First-principles data

| Crystal | Case | Functional | Remark | Result |
|---|---|---|---|---|
| otherwise hydrogen-terminated Si(001)-2×1 surface | reaction SnH2* → Sn* + H2(g) (elimination from an adsorbed fragment; the group's H leaves with one of its own H atoms) bridging neighbouring atoms of two dimers in one row (Si and Si), periodic cell with a 2.36 nm² cross section | transition-state theory on r²SCAN+rVV10 | not checked against measurements | log₁₀(k/s⁻¹) for barrier crossing at 400 °C 2.0; log₁₀(k/s⁻¹) for barrier crossing at 600 °C 4.7; log₁₀(k/s⁻¹) for barrier crossing at 800 °C 6.3; log₁₀(k/s⁻¹) for barrier crossing at 1000 °C 7.5 |
| amorphous InGaZnO₄ with 6.9 OH/nm² | reaction O-GaEt2* + H2O → O-GaEt(OH)* + C2H6 (co-reactant's ligand exchange; following O-H* + GaEt3 → O-GaEt2* + C2H6; the grafted Ga is bonded to two O of the surface), 1.16 nm² slab cell | transition-state theory on RPBE//r²SCAN+rVV10 | r2SCAN+rVV10 missed its lab check on barriers; a lower path may exist; one patch of a glass that a learned potential made; other bonds change too | log10 of the rate coefficient in s⁻¹ for crossing the barrier out of the adsorbed state at 100 °C -2.1 |
| SiO₂(101) surface (α-cristobalite) bearing 4.9 OH/nm² as single silanols | reaction O-H* + SiPh(OMe)3 → O-SiPh(OMe)2* + MeOH (first ligand exchange), 1.63 nm² slab cell | transition-state theory on ωB97M-V//r²SCAN+rVV10 | r2SCAN+rVV10 missed its lab check on barriers; a higher saddle may lie on the way | log10 of the rate coefficient in s⁻¹ for crossing the barrier out of the adsorbed state at 100 °C -4.2; log10 of the rate coefficient in s⁻¹ for crossing the barrier out of the adsorbed state at 200 °C -0.9; log10 of the rate coefficient in s⁻¹ for crossing the barrier out of the adsorbed state at 300 °C 1.3; log10 of the rate coefficient in s⁻¹ for crossing the barrier out of the adsorbed state at 400 °C 2.8 |
| Si0.5Ge0.5(100)-(2×1), with one H on each dimer atom | etch step (*Ge)2(*SiH)GeH + HF(g) + H2O(g) → (*Ge)2(*SiH)GeF + H2(g) + H2O(g) (HF replacing H, with H2O as the proton's relay), 1.22 nm² cell | transition-state theory on rev-vdW-DF2//r²SCAN+rVV10 | r2SCAN+rVV10 missed its lab check on barriers; one random arrangement of the alloy | log10 of the unimolecular rate constant in s⁻¹ at 25 °C, adsorbed state to transition state -7.5; log10 of the unimolecular rate constant in s⁻¹ at 250 °C, adsorbed state to transition state 1.1; log10 of the unimolecular rate constant in s⁻¹ at 600 °C, adsorbed state to transition state 5.6 |
| Ge(100)-(2×1) with one OH and one H per dimer, all OH on the same side of the dimer row | reaction O-H* + AlCl3 → O-AlCl2* + HCl (first ligand exchange), 1.28 nm² slab cell | transition-state theory on rev-vdW-DF2//r²SCAN+rVV10 | r2SCAN+rVV10 missed its lab check on barriers; the products lie above the transition state | log10 of the rate coefficient in s⁻¹ for crossing the barrier out of the adsorbed state at 100 °C 2.5; log10 of the rate coefficient in s⁻¹ for crossing the barrier out of the adsorbed state at 200 °C 4.6; log10 of the rate coefficient in s⁻¹ for crossing the barrier out of the adsorbed state at 300 °C 6.0; log10 of the rate coefficient in s⁻¹ for crossing the barrier out of the adsorbed state at 400 °C 7.0 |
| clean Ge(001)-2×1 | reaction C (second layer) + Ge (top layer) → C (top layer) + Ge (second layer) (direct exchange between the top two layers; the two bonded atoms swap places directly, with no adatom or vacancy to help), 2.56 nm² cell | transition-state theory on HSE06-D3(BJ)//r²SCAN+rVV10 | not checked against measurements | log10 of the rate constant in s⁻¹ at 300 °C -4.8; log10 of the rate constant in s⁻¹ at 400 °C -2.1; log10 of the rate constant in s⁻¹ at 500 °C -0.1 |
| NH₂/NH-terminated β-Si₃N₄(0001) (6.0 NH₂ nm⁻², 6.0 NH nm⁻²) | reaction N-HfCl2(NH2)* + NH3 → N-HfCl(NH2)2* + HCl (co-reactant's ligand exchange; following N-H* + HfCl4 → N-HfCl3* + HCl and then N-HfCl3* + NH3 → N-HfCl2(NH2)* + HCl; the grafted Hf is bonded to one N and three NH2 of the surface), 1.50 nm² slab cell | transition-state theory on ωB97M-V//r²SCAN+rVV10 | r2SCAN+rVV10 missed its lab check on barriers; the products lie above the transition state | log10 k (s⁻¹) for barrier crossing starting from an intermediate, 300 °C 2.7; log10 k (s⁻¹) for barrier crossing starting from an intermediate, 400 °C 4.2 |
| Cl-terminated Si(001)-(2×1) under +3.0% in-plane strain | reaction C (second layer) + Si (top layer) → C (top layer) + Si (second layer) (direct exchange between the top two layers; the two bonded atoms swap places directly, with no adatom or vacancy to help), 2.51 nm² slab cell | transition-state theory on HSE06-D3(BJ)//r²SCAN+rVV10 | not checked against measurements | log10 of the rate constant in s⁻¹ at 400 °C -5.4; log10 of the rate constant in s⁻¹ at 600 °C -1.1; log10 of the rate constant in s⁻¹ at 800 °C 1.6; log10 of the rate constant in s⁻¹ at 1000 °C 3.4 |
| Co(0001) + 7.1 Cl nm⁻² (terrace) | etch step *CoCl + *Cl → CoCl2(g) (the Co is an adatom, and takes Cl from the terrace), lateral cell area of 0.84 nm² | transition-state theory on RPBE//r²SCAN+rVV10 | not checked against measurements; the products lie above the transition state | log10 of the rate constant for crossing the barrier (in s⁻¹) at 25 °C 10.7; log10 of the rate constant for crossing the barrier (in s⁻¹) at 250 °C 11.4; log10 of the rate constant for crossing the barrier (in s⁻¹) at 600 °C 11.8 |
| hydroxylated α-Al2O3(0001), with 15.3 bridging OH per nm² | reaction O-AlMe2* + O3 → O-AlMe(CH2-OOOH)* (oxidant's insertion; following O-H* + AlMe3 → O-AlMe2* + CH4; the grafted Al is bonded to one O and one OH of the surface), 1.37 nm² cell | transition-state theory on HSE06-D3(BJ)//r²SCAN+rVV10 | not checked against measurements; a higher saddle may lie on the way; an electron probably moves on adsorption; its electronic state is in doubt; one determinant describes ozone poorly; the surface has already gained unpaired spins | log10 of the rate coefficient in s⁻¹ for crossing the barrier out of the adsorbed state at 100 °C 1.7; log10 of the rate coefficient in s⁻¹ for crossing the barrier out of the adsorbed state at 200 °C 4.0; log10 of the rate coefficient in s⁻¹ for crossing the barrier out of the adsorbed state at 300 °C 5.4; log10 of the rate coefficient in s⁻¹ for crossing the barrier out of the adsorbed state at 400 °C 6.5 |
| bare m-HfO₂(001) surface | etch step *OH + *OH → *O + H2O(g) (H2O forming from OH and a neighbouring OH; once the site has reacted with 2 HBr), lateral cell area of 1.06 nm² | transition-state theory on RPBE//r²SCAN+rVV10 | not checked against measurements; the initial surface may have a lower form; the products lie above the transition state; the surface is metastable, as it has a lower form | log10 of the rate constant for crossing the barrier (in s⁻¹) at 25 °C -6.7; log10 of the rate constant for crossing the barrier (in s⁻¹) at 250 °C 1.8; log10 of the rate constant for crossing the barrier (in s⁻¹) at 600 °C 6.2 |
| otherwise H-covered GaN(0001) surface at +1.5% biaxial in-plane strain | reaction NH2* + H* → NH3(g) (recombinative desorption) at two neighbouring top atoms (Ga-NH2 and Ga-H), three out of four top-layer atoms carry H, 1.08 nm² simulation cell | transition-state theory on rev-vdW-DF2//r²SCAN+rVV10 | r2SCAN+rVV10 missed its lab check on barriers; the products lie above the transition state | log10 of the rate constant in s⁻¹ at 700 °C 6.9; log10 of the rate constant in s⁻¹ at 900 °C 7.9; log10 of the rate constant in s⁻¹ at 1100 °C 8.6 |